Calculations on BaCdS2 (space group Pnma) with r2SCAN, harmonic yield a lowest zone-centre optical mode frequency calculated with r2SCAN (negative if imaginary) of 20 1/cm, an ω_max(Γ) (r2SCAN, no LO-TO splitting) of 327 1/cm, a lowest r2SCAN vibrational frequency among modes that double the unit cell (negative for an imaginary mode) of 14 1/cm, a largest imaginary phonon frequency (r2SCAN, given as negative, 0 if none) of 0 1/cm, a maximum phonon frequency (r2SCAN) of 329 1/cm and a first moment of the normalized r2SCAN phonon density of states of 146 1/cm.

Calculations on F6LiSb (space group R-3, no. 148) with r2SCAN, harmonic yield a lowest zone-centre optical mode frequency calculated with r2SCAN (negative if imaginary) of 102 1/cm, an ω_max(Γ) (r2SCAN, no LO-TO splitting) of 644 1/cm, a lowest r2SCAN vibrational frequency among modes that double the unit cell (negative for an imaginary mode) of 62 1/cm, a largest imaginary phonon frequency (r2SCAN, given as negative, 0 if none) of 0 1/cm, a maximum phonon frequency (r2SCAN) of 700 1/cm and a first moment of the normalized r2SCAN phonon density of states of 314 1/cm.

Calculations on Sc3BO6 (space group Pnma) with r2SCAN, harmonic yield a lowest zone-centre optical mode frequency calculated with r2SCAN (negative if imaginary) of 117 1/cm, an ω_max(Γ) (r2SCAN, no LO-TO splitting) of 977 1/cm, a lowest r2SCAN vibrational frequency among modes that double the unit cell (negative for an imaginary mode) of 72 1/cm, a largest imaginary phonon frequency (r2SCAN, given as negative, 0 if none) of 0 1/cm, a maximum phonon frequency (r2SCAN) of 1076 1/cm and a first moment of the normalized r2SCAN phonon density of states of 449 1/cm.

With r2SCAN+rVV10, harmonic, we obtain for Zn5Te4Se (space group P3m1) a lowest zone-centre optical mode frequency calculated with r2SCAN (negative if imaginary) of 18 1/cm, an ω_max(Γ) (r2SCAN, no LO-TO splitting) of 231 1/cm, a lowest r2SCAN vibrational frequency among modes that double the unit cell (negative for an imaginary mode) of 9 1/cm, a largest imaginary phonon frequency (r2SCAN, given as negative, 0 if none) of 0 1/cm, a maximum phonon frequency (r2SCAN) of 232 1/cm and a first moment of the normalized r2SCAN phonon density of states of 132 1/cm.